Simulation summary

H interstitial in amorphous In-Hf-Zn-O (In:Hf:Zn = 3:1:2), mean over 3 sites with 2 Zn around the site; HSE06 hybrid DFT (remark: a learned potential made the glass; not checked against measurements; in r2SCAN it would probably ionise first at some sites); E_a,min of the single hop from H on metal to hydroxyl, q = -1 1.59 eV
hydrogen interstitial defect in a-In-Si-O, In/Si = 14/1, mean over sites; HSE06 hybrid DFT (remark: a learned potential made the glass; not checked against measurements); lowest one-hop O–O proton transfer barrier, q = +1 0.63 eV
O interstitial in amorphous In-Ga-Zn-O (In:Ga:Zn = 3:1:2), mean over sites; r2SCAN meta-GGA (remark: a learned potential made the glass; not checked against measurements; it may sooner change its charge at some sites; a lower hop is often missed; the sites that gave a value needn't be typical); lowest single-hop barrier (charge -2, the spare oxide ion moves on) 0.63 eV
O-vacancy defect in an a-In-Hf-O film composition of In:Hf = 5:1 (atomic), mean over sites; DD-PBE0 (remark: a learned potential made the glass; not checked against measurements; only 8 of 24 sites gave a value; in r2SCAN it would probably ionise first at most sites; a larger cell would probably lower r2SCAN's barrier at most sites); minimum activation energy for a single vacancy jump, charge state 0 1.56 eV
interstitial O in amorphous In-Ga-Zn oxide (In:Ga:Zn = 2:1:2), mean over sites; r2SCAN meta-GGA (remark: a learned potential made the glass; not checked against measurements; it may sooner change its charge at most sites; a lower hop is often missed); lowest single-hop barrier (charge 0, the O-O bond passes to another pair of O) 1.05 eV
H interstitial in amorphous In-Sn-Zn-O (In:Sn:Zn = 3:1:2), mean over sites; HSE06 hybrid DFT (remark: a learned potential made the glass; not checked against measurements; in r2SCAN it would probably ionise first at some sites; a larger cell would probably lower r2SCAN's barrier at some sites); min. hopping barrier (single hop), H moving among metals, charge state -1 0.82 eV
interstitial H in amorphous In-Ti oxide (In:Ti = 5:1), mean over sites; HSE06 (relaxed in HSE06) (remark: a learned potential made the glass; not checked against measurements; only 6 of 18 sites gave a value); E_a,min of the single hop from H on metal to hydroxyl, q = -1 0.98 eV
interstitial Cl in amorphous In-Zn oxide (In:Zn = 1:2), mean over sites; HISS (remark: a learned potential made the glass; not checked against measurements; a lower hop is often missed; one hop doesn't show how mobile it is; the sites that gave a value needn't be typical); minimum E_a for a single Cl hop (q = -1) 1.02 eV
V_O in a-In-Ga-Sn-O (In:Ga:Sn = 4:1:1), mean over 4 sites with 3 In + 1 Sn around the O site; HSE06 hybrid DFT (remark: a learned potential made the glass; not checked against measurements); minimum activation energy for a single vacancy jump, charge state +2 0.53 eV
hydrogen interstitial defect in a-In-Ge-O, In/Ge = 5/1, mean over sites; HSE06 hybrid DFT (remark: a learned potential made the glass; not checked against measurements); lowest one-hop O–O proton transfer barrier, q = +1 0.69 eV
hydrogen interstitial in a-SnO2, mean over sites; r2SCAN meta-GGA (remark: a learned potential made the glass; not checked against measurements; only 6 of 18 sites gave a value; in r2SCAN it would probably ionise first at some sites); min. hopping barrier (single hop), H moving among metals, charge state -1 0.79 eV
amorphous Ga2O3 containing one interstitial N2 molecule, mean over sites beside voids; DD-PBE0 (remark: a learned potential made the glass; not checked against measurements; a lower hop is often missed; one hop doesn't show how mobile it is); lowest single-hop migration barrier of N2 in charge state 0 2.91 eV